First-principles data

CaCeReH$_{6}$ (space group F$\bar{4}$3m)
functional: HSE06
ΔH$_{f}$: -0.64 eV/atom

CsHgSbSe$_{3}$ (space group Cmc2$_{1}$), spin-paired calculation
functional: HSEsol
ΔH$_{f}$: -0.61 eV/atom

Ca2Ge7O16 (space group P-4b2)
functional: r²SCAN
ΔH$_{f}$: -2.12 eV/atom

Ba$_{3}$Pt (space group R$\bar{3}$)
functional: r²SCAN
ΔH$_{f}$: -0.58 eV/atom

ZrGa (space group Cmcm)
functional: r²SCAN
ΔH$_{f}$: -0.72 eV/atom

GeVF5 (space group C2/c)
functional: r²SCAN
ΔH$_{f}$: -2.78 eV/atom

PdSnF$_{6}$ (space group R$\bar{3}$)
functional: r²SCAN
ΔH$_{f}$: -2.23 eV/atom

Y$_{2}$Ni$_{12}$Si$_{7}$ (space group P$\bar{6}$)
functional: r²SCAN
ΔH$_{f}$: -0.67 eV/atom

Cu$_{2}$As$_{2}$O$_{7}$ (copper pyroarsenate) (space group C2/c)
functional: r²SCAN
ΔH$_{f}$: -1.11 eV/atom

MnRhBi$_{3}$ (space group Cmmm)
functional: r²SCAN
ΔH$_{f}$: -0.16 eV/atom

Zr$_{4}$Ir$_{7}$Ge$_{6}$ (space group Im$\bar{3}$m)
functional: r²SCAN
ΔH$_{f}$: -0.84 eV/atom

ordered CdTe$_{0.2}$Se$_{0.8}$ (space group P3m1)
functional: r2SCANh
ΔH$_{f}$: -0.76 eV/atom